Simulation summary

Calculations on Co(0001)-supported Co2 cluster (energetically preferred flat adsorption geometry) with RPBE yield a shortest Co-Co distance within the cluster of 2.48 Å, a shortest distance to a surface Co atom of 2.27 Å, a net Bader charge on the cluster of 0.07 e, a net Hirshfeld spin moment on the cluster of 4.2 μB and an adhesion energy against the free cluster frozen in this shape (positive if bound) of 5.19 eV.
With r2SCAN+rVV10, we obtain for Co_3 cluster adsorbed on Cu(100) (energetically preferred flat adsorption geometry) a shortest Co-Co distance within the cluster of 2.39 Å, a shortest distance to a surface Cu atom of 2.36 Å, a net Bader charge on the cluster of 0.32 e, a net Hirshfeld spin moment on the cluster of 6.3 μB and an adhesion energy against the free cluster frozen in this shape (positive if bound) of 7.60 eV.
Calculations on Co_4 cluster adsorbed on Pt(111) (energetically preferred flat adsorption geometry) with r2SCAN+rVV10 yield a shortest Co-Co distance within the cluster of 2.38 Å, a shortest distance to a surface Pt atom of 2.46 Å, a net Bader charge on the cluster of 1.63 e, a net Hirshfeld spin moment on the cluster of 9.1 μB and an adhesion energy against the free cluster frozen in this shape (positive if bound) of 10.58 eV.
Calculations on an adsorbed cobalt cluster of 5 atoms on clean MgO(100) (energetically preferred flat adsorption geometry) with r2SCAN+rVV10 (remark: the flat form isn't level) yield a shortest Co-Co distance within the cluster of 2.20 Å, a shortest distance to a surface O atom of 1.96 Å, a net Bader charge on the cluster of -0.31 e, a net Hirshfeld spin moment on the cluster of 10.9 μB and an adhesion energy against the free cluster frozen in this shape (positive if bound) of 3.82 eV.
Calculations on Co_4 on unpassivated Si(100) p(2×2) (buckled-dimer reconstruction) (energetically preferred flat adsorption geometry) with r2SCAN+rVV10 (remark: an atom lies within the surface; its magnetic state differs between methods; the flat form isn't level) yield a shortest Co-Co distance within the cluster of 2.40 Å, a shortest distance to a surface Si atom of 2.21 Å, a net Hirshfeld spin moment on the cluster of 5.5 μB and an adhesion energy against the free cluster frozen in this shape (positive if bound) of 11.16 eV.
With r2SCAN+rVV10, we obtain for a 6-atom Co cluster on Ta(110) (lowest heaped or upright form) a shortest Co-Co distance within the cluster of 2.30 Å, a shortest distance to a surface Ta atom of 2.43 Å, a net Bader charge on the cluster of -2.25 e, a net Hirshfeld spin moment on the cluster of 10.4 μB and an adhesion energy against the free cluster frozen in this shape (positive if bound) of 16.27 eV.
With PBEsol, we obtain for Co_2 on clean β-Mo2N(001) (energetically preferred flat adsorption geometry) (remark: its magnetic state differs between methods) a shortest Co-Co distance within the cluster of 2.28 Å, a shortest distance to a surface N atom of 1.76 Å, a net Bader charge on the cluster of -0.42 e, a net Hirshfeld spin moment on the cluster of 1.4 μB and an adhesion energy against the free cluster frozen in this shape (positive if bound) of 6.90 eV.
Calculations on a 2-atom Co cluster on monolayer 1T-HfS2 (lowest flat-lying form) with r2SCAN+rVV10 yield a shortest Co-Co distance within the cluster of 2.37 Å, a shortest distance to a surface S atom of 2.12 Å, a net Bader charge on the cluster of 0.66 e, a net Hirshfeld spin moment on the cluster of 2.2 μB and an adhesion energy against the free cluster frozen in this shape (positive if bound) of 4.75 eV.
Calculations on Co_6 cluster adsorbed on Ti(0001) (energetically preferred flat adsorption geometry) with PBEsol (remark: the program warned about an electronic state; the slab's magnetism may be an artefact; its magnetic state differs between methods) yield a shortest Co-Co distance within the cluster of 2.49 Å, a shortest distance to a surface Ti atom of 2.21 Å, a net Hirshfeld spin moment on the cluster of 0.0 μB and an adhesion energy against the free cluster frozen in this shape (positive if bound) of 23.90 eV.
Calculations on a 6-atom Co cluster on bare TiN(100) (lowest heaped or upright form) with r2SCAN+rVV10 yield a shortest Co-Co distance within the cluster of 2.25 Å, a shortest distance to a surface N atom of 1.87 Å, a net Bader charge on the cluster of -0.28 e, a net Hirshfeld spin moment on the cluster of 11.2 μB and an adhesion energy against the free cluster frozen in this shape (positive if bound) of 8.22 eV.
Calculations on a 5-atom cobalt cluster on the α-cristobalite SiO2(101) surface functionalized with 4.9 Si-CH3 groups/nm² (energetically preferred flat adsorption geometry) with r2SCAN+rVV10 (remark: may include a change of the surface itself; a lower flat form between the capping groups may have been missed; the flat form isn't level) yield a shortest Co-Co distance within the cluster of 2.27 Å, a shortest distance to a surface H atom of 2.13 Å, a net Bader charge on the cluster of 0.06 e, a net Hirshfeld spin moment on the cluster of 10.8 μB and an adhesion energy against the free cluster frozen in this shape (positive if bound) of 0.63 eV.
Calculations on an adsorbed cobalt cluster of 3 atoms on single-layer WS2 (energetically preferred flat adsorption geometry) with r2SCAN+rVV10 yield a shortest Co-Co distance within the cluster of 2.82 Å, a shortest distance to a surface S atom of 2.06 Å, a net Bader charge on the cluster of 1.21 e, a net Hirshfeld spin moment on the cluster of 3.3 μB and an adhesion energy against the free cluster frozen in this shape (positive if bound) of 4.37 eV.
With r2SCAN+rVV10, we obtain for an adsorbed cobalt cluster of 3 atoms on clean GaN(10-10) (energetically preferred flat adsorption geometry) a shortest Co-Co distance within the cluster of 2.25 Å, a shortest distance to a surface N atom of 1.91 Å, a net Bader charge on the cluster of 0.59 e, a net Hirshfeld spin moment on the cluster of 5.4 μB and an adhesion energy against the free cluster frozen in this shape (positive if bound) of 5.70 eV.
Calculations on a 2-atom Co cluster on 4H-SiC(0001), with one H on each top Si atom (lowest form found, including any reaction with the surface) with r2SCAN+rVV10 (remark: it reacts with the surface, and a lower structure may well be missing) yield a shortest Co-Co distance within the cluster of 2.36 Å, a shortest distance to a surface H atom of 1.65 Å, a net Bader charge on the cluster of 0.30 e, a net Hirshfeld spin moment on the cluster of 2.2 μB and an adhesion energy against the free cluster frozen in this shape (positive if bound) of 3.56 eV.
With r2SCAN+rVV10, we obtain for Co_4 cluster adsorbed on Ir(111) (energetically preferred flat adsorption geometry) a shortest Co-Co distance within the cluster of 2.49 Å, a shortest distance to a surface Ir atom of 2.45 Å, a net Bader charge on the cluster of 1.25 e, a net Hirshfeld spin moment on the cluster of 8.6 μB and an adhesion energy against the free cluster frozen in this shape (positive if bound) of 10.58 eV.
With r2SCAN+rVV10, we obtain for a 5-atom Co cluster on bare TaC(100) (lowest heaped or upright form) a shortest Co-Co distance within the cluster of 2.33 Å, a shortest distance to a surface C atom of 1.88 Å, a net Bader charge on the cluster of 0.01 e, a net Hirshfeld spin moment on the cluster of 10.0 μB and an adhesion energy against the free cluster frozen in this shape (positive if bound) of 10.06 eV.
Calculations on a 5-atom Co cluster on monolayer 1T-PtSe2 (lowest flat-lying form) with r2SCAN+rVV10 (remark: the flat form isn't level) yield a shortest Co-Co distance within the cluster of 2.32 Å, a shortest distance to a surface Se atom of 2.31 Å, a net Bader charge on the cluster of 1.54 e, a net Hirshfeld spin moment on the cluster of 10.0 μB and an adhesion energy against the free cluster frozen in this shape (positive if bound) of 5.20 eV.
With r2SCAN+rVV10, we obtain for Co_4 cluster adsorbed on Al(111) (most stable structure that is 3D or stands on the surface) a shortest Co-Co distance within the cluster of 2.29 Å, a shortest distance to a surface Al atom of 2.33 Å, a net Hirshfeld spin moment on the cluster of 6.5 μB and an adhesion energy against the free cluster frozen in this shape (positive if bound) of 7.46 eV.
With r2SCAN+rVV10, we obtain for a 5-atom Co cluster on bare TiC(100) (lowest heaped or upright form) a shortest Co-Co distance within the cluster of 2.27 Å, a shortest distance to a surface C atom of 1.85 Å, a net Bader charge on the cluster of 0.36 e, a net Hirshfeld spin moment on the cluster of 8.2 μB and an adhesion energy against the free cluster frozen in this shape (positive if bound) of 8.82 eV.
Calculations on a 5-atom Co cluster on bare θ-TaN(0001), ending in Ta (lowest heaped or upright form) with PBEsol (remark: the program warned about an electronic state; its magnetic state differs between methods) yield a shortest Co-Co distance within the cluster of 2.20 Å, a shortest distance to a surface Ta atom of 2.38 Å, a net Bader charge on the cluster of -1.82 e, a net Hirshfeld spin moment on the cluster of 4.0 μB and an adhesion energy against the free cluster frozen in this shape (positive if bound) of 14.11 eV.
With r2SCAN+rVV10, we obtain for a 6-atom Co cluster on bare NiAl(110) (lowest flat-lying form) a shortest Co-Co distance within the cluster of 2.32 Å, a shortest distance to a surface Ni atom of 2.33 Å, a net Bader charge on the cluster of -1.31 e, a net Hirshfeld spin moment on the cluster of 11.6 μB and an adhesion energy against the free cluster frozen in this shape (positive if bound) of 11.86 eV.
Calculations on a 6-atom Co cluster on Ru(0001), with a quarter layer of O in hcp hollows (2×2) (lowest flat-lying form) with r2SCAN+rVV10 (remark: the slab's magnetism may be an artefact) yield a shortest Co-Co distance within the cluster of 2.33 Å, a shortest distance to a surface O atom of 2.00 Å, a net Bader charge on the cluster of 1.46 e, a net Hirshfeld spin moment on the cluster of 12.0 μB and an adhesion energy against the free cluster frozen in this shape (positive if bound) of 12.04 eV.